First-principles data

Q: What does RPBE//rev-vdW-DF2 give for the C2H4 adsorbate on a Mo/Si-terminated (110) slab of tetragonal MoSi2 (remark: the same calculation in rev-vdW-DF2 missed its lab check)?
A: The E_ads (negative if bound) is -0.36 eV and the E_f (vs. CH4(g), H2(g)) is 2.06 eV.

Q: What does B2GP-PLYP-D3(BJ)//ωB97X-D3(BJ) give for the gas-phase dissociative ionization e⁻ + EtSH → C2H5 + SH⁺ + 2 e⁻ (parent molecule: ethanethiol) (remark: not checked against measurements)?
A: The 0 K thermochemical threshold energy is 13.31 eV.

Q: What does DFT-PBEsol give for an interstitial B solute at the (113) twin grain boundary in C54-type TiSi2 (1.4 solute atoms per nm², axes named a < b < c) (remark: not checked against measurements)?
A: The segregation energy from the same sort of site in bulk TiSi2 (negative if bound) at the most stable site is -0.84 eV.

Task: estimate the HSE06 on r2SCAN geometries result for an In atom (bonded to 5 O; to 6 O without the defect; 3.53 Å from the defect) at interstitial H (charge -1; as a hydroxyl; nearest metals Zn at 2.6 Å, Zn at 2.7 Å, Zn at 2.8 Å, In at 2.9 Å and In at 3.3 Å) in amorphous InGaZnO4 (cooled at 270 K/ps) (remark: such values missed their lab check, which had only other elements; a learned potential made the glass; metals trap two of the electrons, and in HSE06 such forms are almost never as stable as charge +1; includes a lasting rearrangement of the glass).
Answer: QCC C_Q for In-115 -330 MHz

Task: estimate the DFT-r2SCAN result for F at a vacancy trap on the Ru sublattice of intermetallic Ru2Al3 (I4/mmm, #139) (nearest neighbors of F: 5 Al).
Answer: q_Bader(F) -1.06 e and Bader atomic volume of fluorine 10.9 Å3

Q: What does DFT-r2SCAN give for O-site F in amorphous In-Ga mixed oxide ([In]:[Ga] = 3:1) (O site, first coordination shell in the undefected structure: 3 In at 2.14, 2.19, 2.28 Å) (remark: a learned potential made the glass; not checked against measurements; one site in one model; in a larger cell the conduction band may take its electrons)?
A: The (1+/1−) charge transition level below the CBM is -1.79 eV.

Q: What does DD-RSH-CAM give for a Ta dopant on a B site (Ta_B) in zinc-blende boron phosphide (F-43m, #216) (remark: spin-orbit coupling matters here, and is left out; less sure for a partly filled d or f shell; a charge may not be stable)?
A: The (2+/1+) charge transition level above the VBM is 0.61 eV, the (2+/1+) charge transition level below the CBM is 1.35 eV, the (1+/0) charge transition level above the VBM is 0.72 eV and the (1+/0) charge transition level below the CBM is 1.23 eV.

Q: What does transition-state theory on ωB97M-V//r2SCAN+rVV10 give for the reaction SiHCl3(g) → SiHCl2* + Cl* (dissociative adsorption; SiHCl2 goes to the C atom and Cl to the Si atom) at an atom of a step's edge and a top atom bonded to it (bare Si and bare C) on otherwise H-terminated 4H-SiC(000-1) with bilayer steps (2.62 nm² surface cell) (remark: r2SCAN+rVV10 missed its lab check on barriers)?
A: The log10(rate/s⁻¹) per free site from the gas at 1 Torr, 1100 °C is 3.2, the log10(rate/s⁻¹) per free site from the gas at 1 Torr, 1350 °C is 3.0 and the log10(rate/s⁻¹) per free site from the gas at 1 Torr, 1600 °C is 2.8.

Task: estimate the r2SCAN+rVV10 on rescaled rev-vdW-DF2 geometries result for interstitial oxygen just below the silicon-terminated (10-12) surface of NbSi2 (O in its lowest-energy position at 2.15–4.3 Å depth, 1.0 atoms nm⁻²) (remark: the same calculation in rev-vdW-DF2 missed its lab check on pure metals).
Answer: ΔE_abs of O vs. gas-phase H2O − H2 (negative = exothermic) 1.27 eV and energy referenced to oxygen adsorbed on the surface 2.86 eV

Task: estimate the r2SCAN+rVV10 result for the ligand transfer F* + Hhfac → hfac* + HF, which hands hfac to a top Zr atom (originally bonded to 5 F and 3 O) on m-ZrO2(-111) fluorinated to 18.0 F per nm² (1.33 nm² surface cell) (remark: the starting site has a lower form; the surface is metastable, as it has a lower form).
Answer: difference in zero-point energy between the transition state and the adsorbed state (TS minus adsorbed) -0.06 eV, zero-point vibrational energy correction to the TS energy, with separated reactants as the zero of energy -0.03 eV, ΔZPE of adsorption before reaction 0.02 eV and ZPE(separated products) − ZPE(separated reactants) -0.08 eV

Q: What does optB88-vdW//rev-vdW-DF2 give for the surface reaction cyclo[C(CHC)CH(O)CHCHCHCH](ads) → cyclo[C(CHC)CH(O)CHCCHCH](ads) + H(ads) on Ru(10-11) (remark: the same calculation in rev-vdW-DF2 missed its lab check)?
A: The Ea from the adsorbed reactant is 0.71 eV.

Q: What does DFT-r2SCAN give for a H–N defect pair (H_i–N_i) in GaN (gallium nitride) (charge 0, C1 symmetry, atom: the defect's N, with 1 N and 2 Ga as neighbours)?
A: The highest single-atom vibrational wavenumber with all other atoms frozen is 867 cm-1, the Einstein-oscillator wavenumber ν̃_E for one atom vibrating along its second-stiffest axis in an otherwise rigid lattice is 790 cm-1 and the single-atom vibrational frequency in the softest direction with all other atoms frozen is 338 cm-1.

Q: What does ωB97M-V//r2SCAN+rVV10 give for the reaction Al(py)* + pyridine(g) → Al(py)2* (py = pyridine) at a top Al atom (originally bonded to 2 O and 2 F) on am-Al2O3 with 7.2 F per nm² of surface (1.11 nm² surface cell) (remark: not checked against measurements; a state may be metastable; crowded by its periodic images; one patch of a glass that a learned potential made; the surface is metastable, as it has a lower form)?
A: The energy change on ligand uptake is -0.81 eV.

Task: estimate the r2SCAN+rVV10//rev-vdW-DF2 result for the reaction Al(CH3CH(CH2)CH3)3* → Al(CH3CH(CH2)CH3)2* + CH3CH(CH2)CH3* on Al/Ni-terminated NiAl(110) precovered with 3.0 (Cp) per nm² (1.64 nm² cell) (remark: the same calculation in rev-vdW-DF2 missed its lab check on clean surfaces' barriers; the barrier may be too high, as the path starts above the reactants' lowest state; the saddle has no imaginary mode on a rigid slab; it binds differently on the clean surface).
Answer: change in transition-state energy from the clean surface, with both energies relative to the gas 2.01 eV

Task: estimate the HSE06 on r2SCAN geometries result for 3C-SiC (F-43m) with P on 1.56% of the C sites (7.6×10²⁰ cm⁻³) (periodic array of neutral dopants, at the undoped r2SCAN lattice, no spin-orbit coupling) (remark: not checked against measurements).
Answer: conduction band edge shift ΔEc on doping (lowest split level) -0.214 eV, spectral weight (split conduction band edge, lowest level) 33 %, ΔE of the second-lowest split CBM level (doped minus undoped) -0.030 eV and fraction of conduction-band-edge spectral weight in the second lowest of the split levels 67 %

Q: What does binary-encounter-Bethe (BEB) theory on Hartree-Fock orbitals with an ωB97M-V threshold give for gaseous N2O (name: nitrous oxide) (remark: not checked against measurements)?
A: The total electron-impact ionization cross section at 200 eV is 3.49 Å², the total electron-impact ionization cross section at 500 eV is 2.22 Å² and the total electron-impact ionization cross section at 1000 eV is 1.39 Å².